DFT results

formula & space group & case & experiment & theory & remark & EA [eV] \\
\hline
Sr$_{2}$InAlS$_{5}$ & No. 36 & (100) surface plane, top layer Sr$_{2}$InAlS$_{5}$, then Sr$_{2}$InAlS$_{5}$, from the bulk band edges & - & HSE06 & - & 2.9 \\
barium calcium tungsten oxide & No. 87 & (001) surface plane, top layer a half-occupied layer of Ba, then O, from the bulk band edges & - & HSE06 & - & 0.5 \\
boron subarsenide & No. 166 & (0001) surface plane, top layer 3 B, then As, from the bulk band edges & - & r2SCAN & - & 3.7 \\
SrMg$_{2}$Sb$_{2}$ & No. 164 & (10$\bar{1}$1) surface plane, top layer Mg, then Sb, from the bulk band edges & - & HSE06 & - & 2.5 \\
silicon(IV) oxide & No. 180 & (10$\bar{1}$1) surface plane, top layer O, then Si, from the bulk band edges & SiO2 (amorphous): electron affinity 0.9 eV (298 K) & HSE06 & - & 1.5 \\
dysprosium hexacyanocobaltate(III) & No. 194 & (0001) surface plane, top layer a half-occupied layer of Co, then 3 C, from the bulk band edges & - & HSE06 & 4f levels left out & 2.5 \\
spinel CdRh$_{2}$O$_{4}$ & - & (100) surface plane, top layer a half-occupied layer of Cd, then 2 O, from the bulk band edges & - & HSE06 & - & 2.6 \\
magnesium hydroxide fluoride & No. 62 & (001) surface plane, top layer H, then a half-occupied layer of F, O and 2 Mg, from the bulk band edges & - & HSE06 & - & 0.8 \\